DFT results

Task: estimate the vdW-DF2 result for Me2S2 adsorbed on bare Cu(111) (coverage 1.14 per nm², intact) (remark: at best metastable, as a reacted form is lower in r2SCAN+rVV10).
Answer: shortest bond from adsorbate S to surface Cu 2.61 Å